DFT results

amorphous InGaZnO4, O atom (bonded to 1 In, 1 Ga and 2 Zn; 2.91 Å from the defect) at an O vacancy with one H 2.7 Å away (charge -1; as H on metal; the missing O was bonded to 1 In and 3 Zn; the metals nearest to the vacant site are In at 1.4 Å, Zn at 2.2 Å, Zn at 2.4 Å, Zn at 3.0 Å and In at 3.2 Å); LAK on r2SCAN geometries (remark: such values missed their lab check; a learned potential made the glass; metals trap two of the electrons, and in HSE06 such forms are almost never as stable as charge +1; includes a lasting rearrangement of the glass); quadrupole coupling C_Q of ¹⁷O 2.91 MHz
a-In–Ga–Zn–O with cation ratio In:Ga:Zn = 5:1:3, O atom (bonded to 3 In and 1 Zn; 3.57 Å from the defect) at interstitial H (charge -1; as H on metal; nearest metals In at 1.8 Å, In at 1.9 Å, Zn at 2.8 Å, Ga at 2.9 Å and Zn at 3.2 Å); HSE06 on r2SCAN geometries (remark: such values missed their lab check; a learned potential made the glass; usually not the lowest form at this charge); quadrupole coupling C_Q of ¹⁷O 1.37 MHz
a-In–Ga–Zn–O with cation ratio In:Ga:Zn = 4:1:1, O atom (bonded to 3 In and 1 Ga; 2.53 Å from the defect) at an O vacancy holding one H (charge +1; as H on metal; the missing O was bonded to 2 In, 1 Ga and 1 Zn; nearest metals Ga at 1.6 Å, Zn at 2.1 Å, In at 2.4 Å, In at 2.5 Å and Ga at 3.2 Å); r2SCAN meta-GGA (remark: such values missed their lab check; a learned potential made the glass); quadrupole coupling C_Q of ¹⁷O 2.11 MHz; field-gradient asymmetry η 0.56
amorphous Ga-Zn oxide (Ga:Zn = 1:1), O atom (bonded to 3 Ga and 1 Zn at 1.85 to 2.18 Å), defect-free, quenched sample 5; r2SCAN meta-GGA (remark: such values missed their lab check; a learned potential made the glass); quadrupole coupling C_Q of ¹⁷O 3.16 MHz; field-gradient asymmetry η 0.37
amorphous Ga-Zn-O with Ga:Zn = 1:5, O atom (bonded to 2 Ga and 1 Zn; 3.10 Å from the defect) at interstitial H (charge +1; as a hydroxyl; nearest metals Ga at 2.5 Å, Zn at 2.6 Å, Zn at 2.9 Å, Zn at 2.9 Å and Zn at 3.0 Å); r2SCAN meta-GGA (remark: such values missed their lab check; a learned potential made the glass); quadrupole coupling C_Q of ¹⁷O 4.82 MHz; field-gradient asymmetry η 0.74
amorphous Ga-Zn oxide (Ga:Zn = 1:2), O atom (bonded to 1 Ga and 2 Zn; 3.90 Å from the defect) at an O vacancy (charge +2; the missing O was bonded to 2 Ga and 1 Zn; nearest metals Zn at 2.8 Å, Ga at 2.9 Å, Ga at 3.0 Å, Zn at 3.0 Å and Ga at 3.3 Å); HSE06 on r2SCAN geometries (remark: such values missed their lab check; a learned potential made the glass; includes a lasting rearrangement of the glass; the sign means little, as η is near 1); quadrupole coupling C_Q of ¹⁷O 4.93 MHz
a-In–Ga–Zn–O with cation ratio In:Ga:Zn = 2:1:2, O atom (bonded to 3 In and 1 Zn; 3.19 Å from the defect) at interstitial H (charge -1; as a hydroxyl; nearest metals Zn at 2.5 Å, In at 2.7 Å, In at 2.8 Å, In at 3.0 Å and Zn at 3.1 Å); r2SCAN meta-GGA (remark: such values missed their lab check; a learned potential made the glass; metals trap two of the electrons, and in HSE06 such forms are almost never as stable as charge +1; includes a lasting rearrangement of the glass; the sign means little, as η is near 1); quadrupole coupling C_Q of ¹⁷O -3.73 MHz; field-gradient asymmetry η 0.91
a-In–Ga–Zn–O with cation ratio In:Ga:Zn = 1:4:1, O atom (bonded to 3 Ga; 3.11 Å from the defect) at interstitial H (charge +1; as a hydroxyl; nearest metals Ga at 2.2 Å, Zn at 2.4 Å, Ga at 2.7 Å, In at 2.8 Å and In at 2.9 Å); LAK on r2SCAN geometries (remark: such values missed their lab check; a learned potential made the glass); quadrupole coupling C_Q of ¹⁷O 5.63 MHz
a-In–Ga–Zn–O with cation ratio In:Ga:Zn = 1:1:2, O atom (bonded to 1 In and 3 Zn; 3.10 Å from the defect) at an O vacancy (charge +2; the missing O was bonded to 2 In and 2 Zn; nearest metals Zn at 2.3 Å, In at 2.3 Å, In at 2.4 Å, Zn at 2.9 Å and Zn at 3.2 Å); LAK on r2SCAN geometries (remark: such values missed their lab check; a learned potential made the glass; includes a lasting rearrangement of the glass); quadrupole coupling C_Q of ¹⁷O 2.53 MHz
a-In–Ga–Zn–O with cation ratio In:Ga:Zn = 1:3:2, O atom (bonded to 2 Ga and 2 Zn; to 1 Ga and 2 Zn without the defect; 2.85 Å from the defect) at an O vacancy holding one H (charge -1; as H on metal; the missing O was bonded to 2 Ga and 2 Zn; nearest metals Ga at 1.8 Å, Zn at 2.2 Å, Ga at 2.4 Å, Zn at 3.3 Å and Ga at 3.6 Å); HSE06 on r2SCAN geometries (remark: such values missed their lab check; a learned potential made the glass; metals trap two of the electrons, and in HSE06 such forms are almost never as stable as charge +1); quadrupole coupling C_Q of ¹⁷O 1.25 MHz
a-In–Ga–Zn–O with cation ratio In:Ga:Zn = 1:2:1, O atom (bonded to 3 In and 1 Ga; 2.67 Å from the defect) at interstitial H (charge -1; as H on metal; nearest metals Ga at 1.6 Å, Ga at 2.7 Å, Zn at 2.7 Å, Zn at 3.0 Å and Zn at 3.3 Å); r2SCAN meta-GGA (remark: such values missed their lab check; a learned potential made the glass; usually not the lowest form at this charge); quadrupole coupling C_Q of ¹⁷O 2.87 MHz; field-gradient asymmetry η 0.34
a-In₂O₃, O atom (bonded to 4 In at 2.11 to 2.21 Å), defect-free, melt-quenched sample 5; r2SCAN meta-GGA (remark: such values missed their lab check; a learned potential made the glass); quadrupole coupling C_Q of ¹⁷O -1.58 MHz; field-gradient asymmetry η 0.73
amorphous In-Zn-O with In:Zn = 1:3, O atom (bonded to 4 Zn; 2.79 Å from the defect) at an O vacancy holding one H (charge +1; as H on metal; the missing O was bonded to 1 In and 3 Zn; nearest metals Zn at 1.8 Å, In at 2.1 Å, Zn at 2.5 Å, Zn at 2.6 Å and Zn at 2.9 Å); r2SCAN meta-GGA (remark: such values missed their lab check; a learned potential made the glass); quadrupole coupling C_Q of ¹⁷O 2.93 MHz; field-gradient asymmetry η 0.22
amorphous In-Zn oxide (In:Zn = 1:5), O atom (bonded to 2 In and 3 Zn; to 2 In and 1 Zn without the defect; 3.03 Å from the defect) at an O vacancy holding one H (charge +1; as H on metal; the missing O was bonded to 1 In and 3 Zn; nearest metals Zn at 2.1 Å, Zn at 2.2 Å, Zn at 2.4 Å, In at 2.4 Å and Zn at 3.1 Å); r2SCAN meta-GGA (remark: such values missed their lab check; a learned potential made the glass); quadrupole coupling C_Q of ¹⁷O 3.87 MHz; field-gradient asymmetry η 0.46
amorphous In-Zn-O with In:Zn = 2:1, O atom (bonded to 4 In; 2.46 Å from the defect) at interstitial H (charge +1; as a hydroxyl; nearest metals In at 2.6 Å, Zn at 2.6 Å, In at 2.7 Å, In at 2.7 Å and In at 3.0 Å); LAK on r2SCAN geometries (remark: such values missed their lab check; a learned potential made the glass; includes a lasting rearrangement of the glass); quadrupole coupling C_Q of ¹⁷O -1.99 MHz
amorphous In-Ga-O with In:Ga = 1:2, O atom (bonded to 3 Ga; 2.62 Å from the defect) at interstitial H (charge -1; as a hydroxyl; nearest metals Ga at 2.4 Å, Ga at 2.6 Å, In at 2.6 Å, Ga at 2.7 Å and In at 3.0 Å); LAK on r2SCAN geometries (remark: such values missed their lab check; a learned potential made the glass; metals trap two of the electrons, and in HSE06 such forms are almost never as stable as charge +1); quadrupole coupling C_Q of ¹⁷O 6.07 MHz
amorphous In-Ga-O with In:Ga = 3:1, O atom (of a hydroxyl; neighbours In at 2.16 Å (which has 6 O), In at 2.24 Å (4 O); H at 0.973 Å; 0.97 Å from the defect) at interstitial H (charge -1; as a hydroxyl; nearest metals In at 2.5 Å, Ga at 2.7 Å, In at 2.8 Å, In at 2.8 Å and In at 3.1 Å); LAK on r2SCAN geometries (remark: such values missed their lab check; a learned potential made the glass; metals trap two of the electrons, and in HSE06 such forms are almost never as stable as charge +1); quadrupole coupling C_Q of ¹⁷O -6.91 MHz; field-gradient asymmetry η 0.37
a-In–Ga–Zn–O with cation ratio In:Ga:Zn = 3:2:1, O atom (bonded to 1 In, 2 Ga and 1 Zn; 3.13 Å from the defect) at an O vacancy (charge 0; the missing O was bonded to 3 In and 1 Zn; nearest metals In at 1.9 Å, Zn at 1.9 Å, In at 2.1 Å, In at 3.2 Å and Zn at 3.5 Å); r2SCAN meta-GGA (remark: such values missed their lab check; a learned potential made the glass; it may ionize in a larger cell); quadrupole coupling C_Q of ¹⁷O 0.93 MHz; field-gradient asymmetry η 0.69
amorphous In-Ga-O with In:Ga = 2:1, O atom (bonded to 1 In and 2 Ga; to 2 In and 2 Ga without the defect; 2.64 Å from the defect) at an O vacancy holding two H (charge +2; as one H on metal and a hydroxyl; the missing O was bonded to 1 In and 2 Ga; nearest metals Ga at 1.8 Å, Ga at 2.0 Å, In at 2.6 Å, In at 3.3 Å and In at 3.3 Å); HSE06 on r2SCAN geometries (remark: such values missed their lab check; a learned potential made the glass; includes a lasting rearrangement of the glass); quadrupole coupling C_Q of ¹⁷O 4.28 MHz
amorphous In-Ga-Zn oxide (In:Ga:Zn = 10:1:1), O atom (bonded to 2 In and 1 Ga; 2.75 Å from the defect) at interstitial H (charge -1; as H on metal; nearest metals In at 1.7 Å, Zn at 2.2 Å, Ga at 3.0 Å, In at 3.1 Å and In at 3.5 Å); HSE06 on r2SCAN geometries (remark: such values missed their lab check; a learned potential made the glass; usually not the lowest form at this charge; includes a lasting rearrangement of the glass); quadrupole coupling C_Q of ¹⁷O 5.10 MHz
a-In–Ga–Zn–O with cation ratio In:Ga:Zn = 3:1:1, O atom (bonded to 2 In and 1 Ga; 2.64 Å from the defect) at an O vacancy with one H 2.9 Å away (charge -1; as H on metal; the missing O was bonded to 2 In, 1 Ga and 1 Zn; the metals nearest to the vacant site are Ga at 1.4 Å, In at 2.0 Å, In at 2.2 Å, Zn at 2.4 Å and Ga at 3.2 Å); HSE06 on r2SCAN geometries (remark: such values missed their lab check; a learned potential made the glass; the structure isn't a minimum in HSE06; it may ionize in a larger cell; metals trap two of the electrons, and in HSE06 such forms are almost never as stable as charge +1); quadrupole coupling C_Q of ¹⁷O 4.70 MHz
a-Ga₂O₃, O atom (bonded to 3 Ga; 2.98 Å from the defect) at interstitial H (charge -1; as a hydroxyl; nearest metals Ga at 2.5 Å, Ga at 2.5 Å, Ga at 2.7 Å, Ga at 3.2 Å and Ga at 3.2 Å); LAK on r2SCAN geometries (remark: such values missed their lab check; a learned potential made the glass; metals trap two of the electrons); quadrupole coupling C_Q of ¹⁷O 5.19 MHz
amorphous In-Ga oxide (In:Ga = 1:1), O atom (neighbours Ga at 1.82 Å (which has 4 O), Ga at 2.05 Å (5 O), In at 2.19 Å (5 O); 2.48 Å from the defect) at an O vacancy with one H 3.3 Å away (charge -1; as H on metal; the missing O was bonded to 1 In and 2 Ga; the metals nearest to the vacant site are In at 1.5 Å, Ga at 1.7 Å, Ga at 2.7 Å, Ga at 3.5 Å and In at 3.7 Å); HSE06 on r2SCAN geometries (remark: such values missed their lab check; a learned potential made the glass; metals trap two of the electrons, and in HSE06 such forms are almost never as stable as charge +1); quadrupole coupling C_Q of ¹⁷O 5.97 MHz; field-gradient asymmetry η 0.09
amorphous In-Ga-O with In:Ga = 1:5, O atom (bonded to 3 Ga at 1.81 to 2.06 Å), defect-free, melt-quenched sample 3; r2SCAN meta-GGA (remark: such values missed their lab check; a learned potential made the glass); quadrupole coupling C_Q of ¹⁷O 5.18 MHz; field-gradient asymmetry η 0.34